[r²SCAN] 4H-carborundum, O interstitial, polytype 4H, defect charge 0, C position with 4-fold Si coordination at 1.88-1.90 Å (remark: such values missed their lab check): ΔE_B(C 1s) w.r.t. perfect bulk (initial-state approx., 1 atom, 1.4 Å from defect center) = 0.73 eV, ΔE_B(C 1s) w.r.t. perfect bulk (initial-state approx., 1 atom, 2.3 Å from defect center) = -0.36 eV, C 1s ΔBE (initial state, defective minus perfect crystal, 2-atom average at 2.7 Å from the defect center) = 0.03 eV, C 1s ΔBE (initial state, defective minus perfect crystal, 2-atom average at 2.8 Å from the defect center) = 0.03 eV, C 1s ΔBE (initial state, defective minus perfect crystal, 2-atom average at 3.2 Å from the defect center) = 0.14 eV, ΔE_B(C 1s) w.r.t. perfect bulk (initial-state approx., 1 atom, 3.7 Å from defect center) = -0.31 eV